[WC] bcc vanadium: calculated band gap = 0.00 eV; vs experimental value: band gap = 0 eV (a metal, no gap)
[GGA-PBEsol] CN3Nb3Ti (R3m), (11-20) surface, 6.2 Å film: work function φ = 3.65 eV
[r²SCAN] Br5K2Li3 (C2/m), (010) surface, 6.3 Å film: E_vac − E_VBM = 6.10 eV
[r2SCAN+D3(BJ)] SSeW (Pm), freestanding sheet, 4 layers: CBM effective mass = 0.46 m₀
[GGA-PBEsol] BeGeN2 (Pna2_1), (100) surface, 10.3 Å film: E_vac − E_CBM = 4.17 eV
[HSE] Cu2RhSe4 (P2/m), (001) surface, 11.4 Å film (remark: doubtful: it includes the strain energy of another functional's geometry): surface energy = 0.40 J/m2
[GGA-PBEsol] V2Al3 (C2/m), neutral Al vacancy (14-fold site), 30-atom cell, V-rich: formation enthalpy = 2.33 eV
[optB86b-vdW] IrNi2 (I4/mmm): average DOS within approximately ±0.4 eV of the Fermi level = 1.674 states/eV per atom
[r2SCAN+SOC] Pd2SbSr (Pnma), (100) surface, 11.6 Å film (remark: doubtful: it includes the strain energy of another functional's geometry): surface energy = 0.99 J/m2
[MACE-MPA-0 (machine-learned potential)] MoW3Au8 (Imm2): formation energy = 0.36 eV atom⁻¹
[MS1] B2K2S7 (P-1), neutral S vacancy (VS) (site 2 of 4), 44-atom cell: calculated largest energy gap near the Fermi level = 3.079 eV, calculated ε(lowest unoccupied) − ε(highest occupied) = 3.079 eV
[GGA-PBEsol] CuMgS2 (P3m1), (11-20) surface, 3.8 Å film: work function φ = 5.49 eV
[r2SCAN+SOC] YScSe2 (R3m), (11-20) surface, 7.6 Å film: work function φ = 3.16 eV
[r²SCAN] Ni2Pt, (001) thin film, about 11 Å thick, with Co for the outermost Ni: work function φ = 5.07 eV
[HSE] HfO2 (Pca21), H substituting for O (4-fold site), 6.25% H (remark: doubtful: the result may have an error that comes from the set-up or the analysis): average distance from the impurity site to the 4 nearest atoms = 2.216 Å
[HSE] N3WY (C2/m): calculated band gap = 1.32 eV
[r²SCAN] Cu5SnAs (P4/mmm): average DOS within approximately ±0.4 eV of the Fermi level = 0.264 states/eV per atom
[HSE] Ag2GeHgSe4 (I-42m), (100) surface, 11.8 Å film (remark: doubtful: it includes the strain energy of another functional's geometry): surface energy = 0.35 J/m2
[PBEsol+DMFT] MgNiO3 (Pnma): calculated band gap = 0.45 eV
[LDA] Ga3BP4 (P-4m2), Cd substituting for Ga (site 2 of 2), 1 in 12 (remark: doubtful): total spin moment ms of the cell = 0.217 Bohr magnetons, largest single-site spin moment (m_max) = 0.041 Bohr magnetons
[PET-MAD-S 1.6 (machine-learned potential)] Cd3Hg4MgTe8 (Pm), substitutional Zn impurity at the Hg site (ZnHg) (site 1 of 4), 1 in 8: ΔE_sub = -0.67 eV
[GGA-PBEsol] Au2Ni3Sn2 (R-3m), neutral interstitial Au (Au_i), 28-atom cell: average DOS within approximately ±0.4 eV of the Fermi level = 0.462 states/eV per atom
[r²SCAN] Ge2MgNi9 (P4/mmm), neutral Ni vacancy (VNi) (site 1 of 4), 48-atom cell: average DOS within approximately ±0.4 eV of the Fermi level = 0.687 states/eV per atom, near-EF spin polarization = -40.36 %, largest single-site spin moment (m_max) = 0.572 Bohr magnetons
[GGA-PBEsol] Cd3Se3TeZn (Cm), (010) surface, 8.6 Å film: E_vac − E_CBM = 4.07 eV